Simulation summary

compound, system, method, remark, energy released on attaching a gas-phase NH radical with E_F midway between the VBM and CBM of amorphous InGaZnO₄ [eV]
O vacancy plus added NH near the interface between amorphous SiO₂ and the amorphous InGaZnO₄ beneath it, 2.2 Å into the amorphous InGaZnO4 from interface 1, HISS, one site in one model; a lower structure may be missing; the passivant doesn't stay bonded at the defect; includes a wider rearrangement of the stack; an unsure charge correction; not checked against measurements, 3.44